DFT results

rhombohedral Zn3Cd2S3Te2 (R3m, No. 160), (11-20) surface plane, 6.1 Å film
functional: PBE+D3
electron affinity (EA): 3.66 eV

monoclinic NaHS (P2_1/m, No. 11), (100) surface plane, 11.3 Å film
functional: r2SCAN meta-GGA
electron affinity (EA): 1.51 eV

rhombohedral BiSbTe2Se (R3m, No. 160), 2D sheet, 3 layers
functional: PBE+D3(BJ)
remark: doubtful
electron affinity (EA): 5.29 eV

In5As3Sb2 (I-4m2), (100) surface, 4.4 Å film
functional: PBE+D4
electron affinity (EA): 3.79 eV

CuPt-type GaInAs2, (11-20) surface plane, 8.3 Å film
functional: revTPSS
electron affinity (EA): 3.88 eV

karrooite (Ti2MgO5), (001) surface plane, 9.9 Å film
functional: DFT-LDA
electron affinity (EA): 4.12 eV

rhombohedral Zn2STe (R3m, No. 160), (11-20) surface plane, 8.1 Å film
functional: DFT (PBEsol)
electron affinity (EA): 3.62 eV

InBiS3, substitutional Sn impurity at the In site in a sheet, 1 in 7
functional: HSE06@PBE
remark: doubtful
electron affinity (EA): 4.92 eV

SnBiSbTe4 (R3m), sheet, 1 layer
functional: revTPSS
remark: doubtful
electron affinity (EA): 4.28 eV

monoclinic PtSnS4 (P2/m, No. 10), 2D sheet, 3 layers
functional: HSE06@PBE
electron affinity (EA): 4.69 eV

monoclinic InBiSe3 (C2/m, No. 12), 2D sheet, 2 layers
functional: HSE06@PBE
electron affinity (EA): 5.01 eV

B2 KCl, (110) surface plane, 10.9 Å film
functional: DFT (PBE)
electron affinity (EA): 1.37 eV
measured: KCl (Fm-3m): electron affinity = 0.4 eV

trigonal GaInSe2 (P3m1, No. 156), 2D sheet, 2 layers
functional: HSE06@PBE
electron affinity (EA): 4.36 eV

orthorhombic GaIn4P5 (Imm2, No. 44), (100) surface plane, 8.2 Å film
functional: optB88-vdW
electron affinity (EA): 3.96 eV

rhombohedral AlGaSbAs (R3m, No. 160), (11-20) surface plane, 4.2 Å film
functional: HSEsol
electron affinity (EA): 3.51 eV

hexagonal LaCl3, (0001) surface plane, 4.4 Å film
functional: HSE06 hybrid DFT
electron affinity (EA): 2.73 eV

trigonal InCsI2 (P-3m1, No. 164), (10-10) surface plane, 4.5 Å film
functional: DFT (PBE)
electron affinity (EA): 2.77 eV

rhombohedral WSSe (R3m, No. 160), 2D sheet, 1 layer
functional: LAK
remark: doubtful
electron affinity (EA): 3.15 eV

orthorhombic SnO2 (Pbca, No. 61), (010) surface plane, 4.8 Å film
functional: DFT (PBEsol)
electron affinity (EA): 5.85 eV
measured: SnO2 (P42/mnm): electron affinity = 4.8 eV

GeSi5 (P3m1), (11-20) surface, 7.8 Å film, hydrogen-capped
functional: WC
electron affinity (EA): 3.49 eV

zinc-blende GaSb (F-43m, No. 216), (110) surface plane, 6.6 Å film
functional: DFT-LDA
electron affinity (EA): 4.77 eV
measured: electron affinity = 4.06 eV (single crystal, (110) face, photoelectric threshold minus gap)

wurtzite ZnO, (10-10) surface plane, 5.7 Å film
functional: PBE0@PBE
electron affinity (EA): 4.11 eV
measured: electron affinity = 4.6 eV (single crystal, (10-10) face, sputtered and annealed, extrapolated to time zero after annealing, ARUPS)

tetragonal NbP (I4_1md, No. 109), (110) surface plane, 14.2 Å film
functional: DFT-LDA
electron affinity (EA): 4.19 eV

hexagonal Y2O3 (P-3m1, No. 164), (11-20) surface plane, 3.6 Å film
functional: DFT-LDA
electron affinity (EA): 2.03 eV
measured: Y2O3 (Ia-3): electron affinity = 1.84 eV